Simulation summary

With vdW-DF-cx, we obtain for Mo₄Nb₃Ti in Pmmm (remark: doubtful: it includes the strain energy of another functional's geometry) a ΔH_f of -0.11 eV/atom.